single-layer WSe2 nanosheet, one impact of a neutral 25 eV Xe atom, 0 K slab, normal-incidence trajectory whose line lies 0.51 Å from Se at the top and 1.48 Å from W 1.7 Å under the top by r2SCAN molecular dynamics (remark: not checked against measurements; one trajectory, not a mean) -> kinetic energy of the scattered Xe 1.96 eV, E_f/Ei of the scattered Xe 7.8 %, final polar angle of the scattered Xe atom relative to the surface normal 20 °, Xe scattering angle on reflection (0 = undeflected) 160 °
OH-terminated m-HfO2(-111) (terminal OH: 2.3 nm⁻², bridging OH: 2.3 nm⁻²), surface O atom (bonded to H and Hf, and to Ga of the adsorbate; donating an H bond to O; level with the adsorbate-free surface's top heavy atom) beside intact adsorbed GaCl3, 0.76 nm⁻² coverage by r2SCAN on r2SCAN+rVV10 geometries -> Bader charge on O in the ground state -1.33 e, O Bader charge (core-hole state, incl. hole charge) -0.86 e
elemental silicon (Si) in Fd-3m, N_Si at the (111) extrinsic stacking fault, 0 charge state, dopant plus its carrier as at high doping levels, with respect to its bulk site by PBEsol on rescaled r2SCAN geometries (VASP) (remark: not checked against measurements) -> E_site at d = 1.2 Å from the fault center (cubic layer) -0.052 eV, site energy at 2.0 Å from the fault center (hexagonal stacking) -0.001 eV, E_site at d = 5.1 Å from the fault center (cubic layer) -0.064 eV
an extra Co atom in amorphous HfAl2O5, charge 0, mean over cells by r²SCAN (remark: not checked against measurements; a learned potential made the glass; charge or spin leaves the guest in some cells; an electronic state is unsure) -> migration barrier over 10 Å from the lowest-energy site 2.38 eV
gas-phase ion-pair formation e⁻ + PH2(SMe) → PH2⁻ + SMe⁺ (rearranged) + e⁻ by ωB97M-V//ωB97X-D3(BJ) (remark: not checked against measurements) -> 0 K thermochemical threshold energy 9.38 eV
P4mm PbTiO3(001) slab between two SrO-terminated SrRuO3(001) electrodes held at the same potential, N = 17 cation planes, TiO2-ended film, epitaxially strained cubic perovskite SrRuO3 electrodes, abrupt interfaces, one polar domain, 100% Nb on the outermost cation sites at the top interface, P down, plane 1 at the substituted top interface by r2SCAN+rVV10 (remark: not checked against measurements) -> mean net Bader charge on the cations of cation layer 13 2.28 e, mean net Bader charge on the cations of cation layer 14 1.43 e, mean net Bader charge on the cations of cation layer 15 2.28 e, mean net Bader charge on the cations of cation layer 16 1.42 e, mean net Bader charge on the cations of cation layer 17 2.26 e
amorphous In-Zn oxide (In:Zn = 2:1), O atom (bonded to 4 In; 3.72 Å from the defect) at two interstitial H from a split H2 (charge 0; as one H on metal and a hydroxyl; the metals nearest to either H are Zn at 1.6 Å, Zn at 1.7 Å, In at 2.6 Å, Zn at 2.6 Å and In at 2.6 Å) by r²SCAN (remark: such values missed their lab check; a learned potential made the glass) -> ¹⁷O NMR quadrupolar coupling parameter C_Q -1.44 MHz, quadrupole asymmetry parameter η 0.28
α-cristobalite SiO2(101) surface with 4.9 single silanol groups per nm², O atom (in C10H26MoN3O; bonded to H and Mo; accepting 2 H bonds from O, donating an H bond to O) of the adsorbed product of the step O-Mo(NtBu)2(NMe2)* + H2O → O-Mo(NtBu)(NHtBu)(NMe2)(OH)* (earlier: Mo(NtBu)2(NMe2)2 binds at O-H and loses NMe2 as HNMe2), 0.61 nm⁻² coverage by HSE06 ΔSCF on r2SCAN+rVV10 geometries (remark: its lab check passed, but had no case like this; the product may have lower forms) -> O 1s core-level binding energy (CLBE, from the surface's pre-adsorption vacuum level, aligned to one measured peak) 536.43 eV, XPS chemical shift of O 1s from the substrate component -1.53 eV
[WO(OH)3(H2O)2](aq) + H4SiO4(aq) = [WO(H3SiO4)(OH)2(H2O)2](aq) + H2O, ligand, in any protonation state: silicate by ωB97M-V/SMD//B3LYP-D4 with no outer waters (remark: not checked against measurements, and ωB97M-V/SMD's mean absolute error on binding constants is 9.3 log units) -> base-10 logarithm of the equilibrium constant at 25 °C 1.7, standard Gibbs free energy change for the reaction at 25 °C -9.5 kJ mol⁻¹
Mg substituting for Sc at the Σ11 (113)[1-10] symmetric tilt grain boundary in L12 Al3Sc, 0.9 solute atoms per nm² by RPBE (remark: not checked against measurements) -> E_seg at the most stable site vs. the same site type in bulk Al3Sc (negative if bound) -0.59 eV
intermediate species in the vapor-phase ligand exchange of MoH(O)2Br with BH3 producing MoH2(O)2 and BH2Br, singlet state, old and new bonds both present by PBE0-D3(BJ)//ωB97X-D3(BJ) (remark: not checked against measurements) -> enthalpy relative to the separated reactants at 298 K -93.1 kJ mol⁻¹
low-density amorphous structure of InGaZnO4 at 4.75 grams per cubic centimetre, O atom (neighbours Ga at 1.89 Å (which has 4 O), Zn at 2.00 Å (2 O), Zn at 2.13 Å (4 O), In at 2.21 Å (5 O); 2.5 Å from the defect) at an O vacancy (charge 0; the missing O was bonded to 2 In and 1 Zn; nearest metals Zn at 1.6 Å, In at 1.9 Å, In at 2.5 Å, Ga at 3.0 Å and Ga at 3.5 Å), 1 eV line broadening, absolute energy scale set by the measured peak of ZnO by r2SCAN with half a core hole (remark: such values missed their lab check; a learned potential made the glass) -> O K-edge absorption threshold (taken at a cross-section of 0.25 Mb) 531.32 eV, O K-edge XAS centroid (528–548 eV) 538.70 eV, E_peak (O K-edge XAS, peak 1 of 2) 535.2 eV, O K-edge photoabsorption peak location (no. 2 of 2) 538.3 eV
a-InGaO (In:Ga = 1:5), Ga atom (bonded to 4 O; 3.68 Å from the defect) at an O vacancy holding two H (charge 0; as two H on metals; the missing O was bonded to 3 Ga; nearest metals Ga at 1.9 Å, Ga at 1.9 Å, Ga at 2.1 Å, Ga at 3.1 Å and Ga at 3.6 Å) by LAK on r2SCAN geometries (remark: such values missed their lab check; a learned potential made the glass) -> ⁷¹Ga quadrupole coupling C_Q (eQV_zz/h) 28.6 MHz
amorphous Ga2O3, O atom (bonded to 4 Ga; to 3 Ga without the defect; 3.77 Å from the defect) at interstitial H (charge -1; as H on metal; nearest metals Ga at 1.6 Å, Ga at 1.8 Å, Ga at 2.8 Å, Ga at 2.9 Å and Ga at 3.0 Å) by LAK on r2SCAN geometries (remark: such values missed their lab check; a learned potential made the glass; usually not the lowest form at this charge) -> ¹⁷O NMR quadrupolar coupling parameter C_Q -1.61 MHz
gas-phase reaction LaCp2(NHMe) → LaCp2 + NHMe by a collision-limit estimate on r2SCAN-D4//PBE0-D3(BJ) (remark: not checked against measurements) -> log10 of an upper bound on the high-pressure rate constant in s⁻¹ at 200 °C -18.1, log10 of an upper bound on the high-pressure rate constant in s⁻¹ at 300 °C -11.5, log10 of an upper bound on the high-pressure rate constant in s⁻¹ at 400 °C -6.9
molybdenum monocarbide (MoC) in P-6m2, substitutional Au impurity at the Mo site (Au_{Mo}) by optB86b-vdW on r2SCAN geometries (remark: not checked against measurements) -> dissolution energy of Au with elemental bulk Au and Mo as reference states 4.85 eV